Simulation summary

## reaction Ru(CH3)Cp(CO)2* → Ru(CH3)(CO)2* + (Cp)* on Ru(0001) precovered with 10.1 O per nm², cell cross-section 1.59 nm^2
rev-vdW-DF2 results
remark: this method missed its lab check on clean surfaces' barriers; DFT didn't follow the whole path; the clean surface's value is doubtful; it binds differently on the clean surface
transition-state destabilization relative to the clean surface, both energies referenced to the gas (positive = less stable): 3.08 eV

## 2H-MoSe2 (P63/mmc), I on Se's site
r²SCAN+rVV10 with HSE06 band edges results
remark: this method missed its lab check
q_max (stable charge states): 1 e

## non-crystalline In–Ga–Zn oxide with [In]:[Ga]:[Zn] = 1:4:1, Ga atom (bonded to 5 O; 3.89 Å from the defect) at an O vacancy holding one H (charge +1; as H on metal; the missing O was bonded to 2 Ga and 1 Zn; nearest metals Zn at 1.6 Å, Ga at 1.7 Å, Ga at 3.1 Å, Ga at 3.1 Å and Ga at 3.3 Å)
DFT-r2SCAN results
remark: such values missed their lab check; a learned potential made the glass
⁷¹Ga quadrupolar coupling constant C_Q: -13.4 MHz
asymmetry parameter η of the electric field gradient tensor: 0.67

## surface reaction Ni(tmeda)Cl2(a) + AlI2(a) → Ni(tmeda)Cl(a) + AlClI2(a) on a slab of Al-terminated NiAl(100), tmeda: tetramethylethylenediamine
rev-vdW-DF2 results
remark: this method missed its lab check; an adsorbate has partly split; the barrier may be far too high, as the path may not begin at the reactant's lowest pose; only an estimate, as no saddle converged; further bonds break past the saddle
activation barrier from reactants adsorbed at infinite separation: 1.20 eV

## reactant complex of the gas-phase protolysis Ir(Me-amd)(CO)2 + HI → IrI(CO)2 + HMe-amd, singlet; HMe-amd: N,N'-dimethylacetamidine, Me-amd: N,N'-dimethylacetamidinate
r²SCAN-D4//ωB97X-D3(BJ) results
remark: not checked against measurements
relative enthalpy at 298 K (vs. separated reactants): -61.3 kJ mol⁻¹

## diamond cubic Si (Fd-3m), Au on Si's site next to interstitial vanadium (V, which isn't a vacancy), charge 0, spin 1, about C3v symmetry, nucleus: Si with 4 Si at 2.36 to 2.42 Å and 1 V at 2.74 Å, 2.74 Å from the atom with the most spin, mean of 3 alike
DFT-HSE06 results
remark: the isotropic part lacks core polarization
²⁹Si isotropic hyperfine coupling constant: 4.12 MHz
axial component b of the ²⁹Si hyperfine tensor (A∥ = a + 2b): -4.25 MHz

## zinc-blende GaAs, point defect W_i, charge +2, spin 1, about C3v symmetry, nucleus: As with 4 Ga at 2.50 to 2.53 Å and 1 W at 2.78 Å, 2.78 Å from the atom with the most spin, mean of 3 alike
DFT-HSE06 results
remark: the isotropic part lacks core polarization; in a test radical the isotropic part was over 25% off the all-electron value
arsenic-75 hyperfine tensor eigenvalue with the smallest absolute value: -9.91 MHz
⁷⁵As A-tensor principal value (second largest in magnitude): -19.5 MHz
⁷⁵As A-tensor principal value A3 (ordered by increasing magnitude): 37.0 MHz

## α-cristobalite SiO2(101) with 4.9 single silanols per nm², band of the rock of CH3 bonded to Si (the 3rd highest in wavenumber of 3 such; one mode per cell) at the reacting site before the step O-SiMe3* + [AlMe2(OiPr)]2 → O-Al2Me3(OiPr)2* + SiMe4 (earlier: SiMe3(NMe2) binds at O-H and loses NMe2 as HNMe2), 1.6 nm² cell
r²SCAN+rVV10 results
remark: not checked against measurements; less sure, as it couples to atoms that were held
per-cell infrared absorption intensity for light polarized normal to the surface: 0.0 km/mol

## Ge (Fd-3m), ordered alloy with P on 1 of 16 Ge sites, cell formula Ge15P, SG F-43m, charge 0, shear plane (111), shear direction [11-2], other σij = 0
DFT-r2SCAN results
stored elastic energy under 21% shear deformation: 75.1 meV atom⁻¹
stored elastic energy under 24.5% shear deformation: 100.3 meV atom⁻¹
stored elastic energy under 28% shear deformation: 127.3 meV atom⁻¹
stored elastic energy under 31.5% shear deformation: 155.1 meV atom⁻¹
stored elastic energy under 35% shear deformation: 183.1 meV atom⁻¹
stored elastic energy under 38.5% shear deformation: 211.8 meV atom⁻¹

## amorphous InGaO_x (In/Ga = 2/1), O atom (neighbours Ga at 1.84 Å (which has 4 O), In at 2.14 Å (6 O), In at 2.15 Å (5 O)), defect-free quenched configuration #3, spectral broadening 1 eV, measured ZnO peak used as the energy calibration standard
r²SCAN with a full core hole results
remark: not checked against measurements; a learned potential made the glass
O K-edge absorption cross section at the 1st of 3 peaks: 1.29 Mb
absolute height of the 2nd of 3 peaks in the oxygen K-edge absorption spectrum: 0.94 Mb
O K-edge NEXAFS cross section at the 3rd of 3 maxima: 0.54 Mb

## the second transition state in the aqueous cleavage of the Hf-N bond of HfF3-NHHf(OH)3 (a cluster model of the oxidised surface of a nitride of Hf) by F⁻, 3 further explicit waters, etchant at 1 mol/L, a path on which the metal first binds the new group; at this point: Hf-N breaks
ωB97M-V/SMD//B3LYP-D4 results
WBI of the Hf–N bond to the leaving group: 0.07
IAO partial charge of the central Hf: 1.85 e
intrinsic atomic orbital (IAO) charge of the departing nitrogen: -1.00 e

## SiH3 at the Si-terminated (111) surface of CoSi2 precovered by 3.4 acac per nm², 1.49 nm² cell, acac: acetylacetonate
rev-vdW-DF2 results
remark: the surface itself rearranges; the layer rearranges into a higher form than its reference, and a lower one may exist; the layer has a lower arrangement that the search missed
nearest-neighbor distance from adsorbate Si to surface Si: 2.28 Å
d(Si_ads–Co_surf), shortest: 2.35 Å
d(H_ads–Co_surf), shortest: 1.57 Å
largest Si-H bond length inside the adsorbate: 1.74 Å

## non-crystalline In–Ga–Zn oxide with [In]:[Ga]:[Zn] = 3:1:2, O atom (bonded to 2 In and 1 Ga; to 3 In and 1 Ga without the defect; 1.62 Å from the defect) at interstitial H (charge +1; as a hydroxyl; nearest metals In at 2.5 Å, Ga at 2.5 Å, In at 2.6 Å, In at 2.7 Å and Zn at 2.8 Å)
DFT-r2SCAN results
remark: not checked against measurements; a learned potential made the glass; without the cell's charged background, about 0.2 eV higher per unit of positive charge; with the core hole its sign may differ
initial-state O 1s core-level binding energy shift relative to the O average in the defect-free film: -0.34 eV
O 1s binding energy shift in the initial-state approximation, relative to the same atom without the defect: -0.07 eV

## non-crystalline In–Ga–Zn oxide with [In]:[Ga]:[Zn] = 2:1:2, Zn atom (bonded to 4 O; 2.63 Å from the defect) at interstitial H (charge -1; as a hydroxyl; nearest metals Zn at 2.4 Å, In at 2.5 Å, Zn at 2.6 Å, Zn at 3.0 Å and In at 3.0 Å)
DFT-r2SCAN results
remark: not checked against measurements; a learned potential made the glass; it may ionize in a larger cell; metals trap two of the electrons, and in HSE06 such forms are almost never as stable as charge +1; includes a lasting rearrangement of the glass; without the cell's charged background, about 0.2 eV higher per unit of positive charge; with the core hole its sign may differ
initial-state Zn 1s core-level binding energy shift relative to the Zn average in the defect-free film: 0.47 eV
Zn 1s binding energy shift in the initial-state approximation, relative to the same atom without the defect: 0.29 eV

## gas-phase abstraction Ru(PhEt)(chd) + F → Ru(cyclo[C(CH2CH2)CHCHCHCHCH])(chd) + HF, PhEt: ethylbenzene, chd: 1,3-cyclohexadiene
r²SCAN-D4//ωB97X-D3(BJ) results
remark: the same calculation in ωB97M-V missed its lab check on transition metals' reaction enthalpies
ΔH of reaction at 298 K: -152.9 kJ mol⁻¹

## net reaction Pt(CH3)2(CO)2(gas) + 2 NH3(gas) → Pt(solid) + 2 HCN(gas) + 2 CO(gas) + 5 H2(gas)
optB88-vdW//rev-vdW-DF2 results
remark: this method missed its lab check, putting depositions too far uphill
ΔE_elec of reaction: 5.39 eV
reaction free energy at 200 °C with each gas at 1 bar: 0.70 eV
reaction free energy at 300 °C with each gas at 1 bar: -0.04 eV
reaction free energy at 400 °C with each gas at 1 bar: -0.79 eV

## polar orthorhombic (Pca21) HfO2 with Al on 12.5% of the cation sites and compensating vacancies on 3.12% of the O sites, (001) film at 0% biaxial strain, one quasi-random Hf28Al4O62 cell, uniform polarization reversal through the tetragonal structure
r²SCAN+rVV10 results
remark: not checked against measurements; a more distorted form of the stress-free polar phase is lower; the tetragonal structure is distorted
total energy change on polarization reversal with the dopant configuration frozen: 11.8 meV per formula unit
half of the polarisation reversal 2P_s along the c-axis: 33.4 μC/cm2

## zinc-blende InP (F-43m), Be on In's site next to P on In's site, in its lowest form at each charge
DD-r²SCAN results
relaxation volume ΔV_rel of the 0 charge state: -35.4 Å^3
min. slope of formation energy vs. (001) biaxial tensile strain across orientational variants of the defect, charge 0: 136 meV/%
biaxial strain coefficient of the defect formation energy ((001) plane, tensile positive), highest value over all orientations, charge state 0: 146 meV/%
dE_f/dε for uniaxial stress ∥ [110] (ε > 0 in tension, q = 0, min. over orientations): 31 meV/%
rate of change of the formation energy with uniaxial-stress tensile strain along [110], q = 0, highest value over orientations: 104 meV/%

## reaction CoCp(CO)2* → CoCp(CO)* + CO* on Co/Si-terminated CoSi(100) precovered with 2.6 N(CH3)2 per nm², cell cross-section 1.56 nm^2
rev-vdW-DF2 results
remark: this method missed its lab check on clean surfaces' barriers; an adsorbed state may be short-lived; no saddle, as the path falls straight to the products
peak energy of the proposed reaction pathway with respect to the adsorbed reactant: 0.21 eV

## 2H-MoS2 (P6_3/mmc), Se_S–Re_Mo, 2H polytype, at the measured lattice, charge -1, atom: Re with 5 S at 2.34 to 2.42 Å, 1 Se at 2.54 Å and 2 Mo at 2.95 to 2.99 Å, part of the defect
DFT-r2SCAN results
net Bader charge on Re in the ground state: 0.83 e

## wurtzite GaN (P6_3mc), Si_Ga–Sc_Ga, charge +1, C1 symmetry, local vibrational mode: the 6th highest of 7, in a phonon gap
DFT-r2SCAN results
fractional contribution of the defect's silicon atom to the kinetic energy of the mode: 0.41
fraction of the mode's kinetic energy on one N atom 1.78 Å from the defect Si atom: 0.12
fraction of the mode's kinetic energy on one N atom 1.75 Å from the defect Si atom: 0.07
fraction of the mode's kinetic energy on one N atom 1.77 Å from the defect Si atom: 0.06
fraction of the mode's kinetic energy on one N atom 1.79 Å from the defect Si atom: 0.04
angle between the c axis and the displacement of the defect Si atom: 89 degrees

## wurtzite AlN (P6_3mc), Li_Al–Ga_Al, charge +1, spin 3/2, about Cs symmetry, nucleus: N with 3 Al at 1.89 to 1.92 Å and 1 Li at 2.09 Å, with the most spin, mean of 2 alike
r²SCAN on HSE06 geometries results
remark: in a test radical the isotropic part was over 25% off the all-electron value
isotropic part of the nitrogen-14 hyperfine tensor: 12.7 MHz
¹⁴N anisotropic hyperfine constant b (A∥ = a + 2b): 10.5 MHz

## HfZrO4 (Pc), W on Hf's site next to interstitial H, net spin 1 μB at charge 0 and 2 μB at charge -1, in a metastable form at charge 0
HISS results
mass-weighted lattice relaxation ΔQ between the 0 and -1 charge states: 2.11 amu^½ Å
largest atom displacement on changing charge state, 0/-1: 0.13 Å

## interstitial H near the interface of HfO2/SiO2 on Si0.5Ge0.5(001) strained to Si, 1.3 Å into the amorphous SiO2 from interface 1, the upper (001) face of Si0.5Ge0.5 against SiO2, bonded to 1 Si at charge +1, bonded to 1 Si at charge -1
TASK results
remark: one site in one model; one charge is only metastable; its rebonding leaves an atom further out short of a bond; the same calculation in HSE06 missed its lab check
trap energy ET − EV for the 0/-1 transition, with respect to the Si0.5Ge0.5 valence band: -0.38 eV